First-principles data

Hf$_4$CF$_3$ in Pm$\bar{3}$m, at the lattice parameters of Hf$_4$CN$_3$; LDA; density of states within about 0.2 eV of the Fermi level 0.413 states/eV per atom
Zn$_2$AlBiO$_6$ in R3, ε$_{biax}$ = -3% in the (11$\bar{2}$0) plane, all other strains zero; HSE06; theoretical band gap 2.63 eV
InBN$_2$ in P$\bar{4}$m2; LDA (remark: doubtful: it includes the strain energy of another functional's geometry); formation energy -0.30 eV per atom
Ba$_2$CdB$_2$O$_6$ in C2/m, under uniaxial strain of +2% in the [010] direction; r2SCAN; theoretical band gap 3.99 eV
AgCuAl$_2$Te$_4$ in I$\bar{4}$2m; PBEsol (remark: doubtful); mean electronic relative permittivity 9.980; mean lattice thermal conductivity at 300 K 4.966 W/(m K); lattice thermal conductivity across the c axis at 300 K 5.234 W/(m K); lattice thermal conductivity along the c axis at 300 K 4.432 W/(m K); mean lattice thermal conductivity at 300 K with a single isotope of each element 5.027 W/(m K); long-wavelength refractive index (mean over directions) 3.159
HfAuAgZn in F$\bar{4}$3m; PBEsol+SOC; density of states within about 0.2 eV of the Fermi level 0.376 states/eV per atom
Cu$_2$PbSTeSe in P2$_1$; PBEsol; formation energy -0.15 eV per atom
Ge$_4$S$_2$SeTe in Cm, pressure: 1 GPa; MACE-MPA-0 (machine-learned potential); volume 22.9 Å³ per atom